Simulation summary

| Crystal | System | Method | Remark | Impurity segregation energy with respect to a substitutional lattice site in bulk CuAl2 (negative if bound) [eV] |
|---|---|---|---|---|
| Si substituting on the Al site at the (211) twin interface in the θ phase CuAl2 | substituting on the most compressed Al site, one solute atom per 0.74 nm² | r2SCAN meta-GGA | not checked against measurements | -0.09 |